1. W2TaSe6 (space group Cm): r²SCAN+D3(BJ) average Ta-site bond length (6 nearest neighbors) 2.572 Å
2. Hf3N5Ta2 (space group C2/m): DFT-r2SCAN average Ta-site bond length (6 nearest neighbors) 2.263 Å
3. CdI4Ta (space group C2/m): r²SCAN+D3(BJ) (remark: doubtful: the cells may be in different spin or electronic states, so their differences needn't come from the stated change) average Ta-site bond length (6 nearest neighbors) 2.814 Å
4. Hf2TaTe6 (space group C2/m): r²SCAN+D3(BJ) average Ta-site bond length (6 nearest neighbors) 2.814 Å
5. TaSn3S6Se2 (space group Pm): rev-vdW-DF2 average Ta-site bond length (6 nearest neighbors) 2.527 Å
6. Mo2S3Se3Ta (space group Cm): r²SCAN+D3(BJ) average Ta-site bond length (6 nearest neighbors) 2.469 Å
7. Cl6RbTa (space group C2/m): DFT-r2SCAN average Ta-site bond length (6 nearest neighbors) 2.358 Å
8. CsTaCl3 (space group P63/mmc): DFT-r2SCAN average Ta-site bond length (6 nearest neighbors) 2.582 Å